DFT results

According to PET-OMat-S (machine-learned potential), PdCu2Zn2 (space group R-3m) has a formation enthalpy of -0.23 eV/atom.
At the SCAN+rVV10 level, Ga4BP5 (space group I-4m2) shows a formation enthalpy of -0.32 eV/atom.
According to DFT (r2SCAN), RaAs2O6 (space group P-31m) has a formation enthalpy of -1.92 eV/atom.
According to DFT (r2SCAN), Bi7O5F11 (space group C2) (remark: doubtful: it includes the strain energy of another functional's geometry) has a formation enthalpy of -2.22 eV/atom.
According to r²SCAN+rVV10, SnMoSe4 (space group Cm) has a formation enthalpy of -0.30 eV/atom.
According to PET-OMat-S (machine-learned potential), Cr7Ge (space group Pm-3) has a formation enthalpy of 0.01 eV/atom.
At the DFT (PBEsol) level, AgCuS (space group Pnma) shows a formation enthalpy of -0.12 eV/atom.
At the optB86b-vdW level, Mg6Ni2Ag (space group P-3m1) (remark: doubtful: it includes the strain energy of another functional's geometry) shows a formation enthalpy of -0.08 eV/atom.
According to vdW-DF-C09, NaSrCoH6 (space group F-43m) has a formation enthalpy of -0.55 eV/atom.
At the SevenNet-0 (machine-learned potential) level, PtCo7 (space group P-6m2) shows a formation enthalpy of -0.01 eV/atom.
At the DFT (r2SCAN) level, Cu6InGe (space group P4/mmm) shows a formation enthalpy of 0.03 eV/atom.
According to hybrid DFT (HSE06), Hf4NbMoN6 (space group Amm2) has a formation enthalpy of -1.42 eV/atom.